| Crystal | Symmetry | System | Theory | Remark | Result |
|---|---|---|---|---|---|
| RhNiZn2 | Fm-3m | (110) surface, 8.2 Å film | DFT (PBEsol) | - | vacuum work function 4.77 eV |
| Ti₂Ag₃ | P4/nmm | (110) slab, film thickness 9.4 Å | rMS-RPBEl | - | vacuum work function 4.08 eV |
| LiTaIrAl | F4̄3m | (110) slab, film thickness 10.8 Å | vdW-DF-C09 | doubtful: it includes the strain energy of another functional's geometry | surface energy σ 2.74 J/m² |
| CoAg₃TiAl₃ | P2 | - | DFT (PBEsol) | - | average bond length from Al to its 12 closest atoms 2.803 Å; average bond length from Ti to its 12 closest atoms 2.786 Å |
| Sn₂GeTe₃Se | Cm | - | DFT (PBEsol) | - | E_form -0.19 eV atom⁻¹ |
| Ba₂CuZn | R3m | - | MACE-MPA-0 (machine-learned potential) | - | V/N 38.5 A^3/atom |
| Sr₃CaRh₈ | Cm | neutral V_Rh (site 2 of 4), 36-atom supercell, referenced to the pure elements | DFT (PBEsol) | - | defect formation energy 1.11 eV |
| LaRhBN | P4/nmm | - | HSE06 hybrid DFT | - | DOS within ~0.4 eV of E_F 0.137 states/eV per atom |
| NaRhSe₂ | R3̄m | (112̄0) slab, film thickness 9.4 Å | r2SCAN meta-GGA | - | average nearest-neighbor distance ⟨d_NN⟩ 2.569 Å; film thickness measured between the outermost atomic centers 7.872 Å; separation of the closest pair of atoms 2.373 Å |
| YAl₄Sn | F4̄3m | neutral Y_Sn, 48-atom supercell, referenced to the pure elements | PET-OMat-S (machine-learned potential) | - | defect formation energy -2.09 eV |
| AgGaO₂ | Pna2₁ | (010) slab, film thickness 3.5 Å | EV93 | - | IP 5.51 eV |
| CsTlCu2Cl4 | I222 | (100) surface, 18.4 Å film | SG4 | - | electron affinity (EA) 2.58 eV |